Computed values

harmonic transition-state theory on rev-vdW-DF2 predicts that the reaction hfac* + O* → CF3C(O)CC(CF3)O* + OH* on Cu(111) (hfac: hexafluoroacetylacetonate) (remark: this method missed its lab check on barriers) has a log10 k_fwd (s⁻¹ per site, unit coverages) at 200 °C of 6.3, a log10 k_fwd (s⁻¹ per site, unit coverages) at 300 °C of 7.3, a log10 k_fwd (s⁻¹ per site, unit coverages) at 400 °C of 8.1 and a common logarithm of the rate constant of the back reaction in s⁻¹ per site, at 300 °C and unit coverages of 5.8.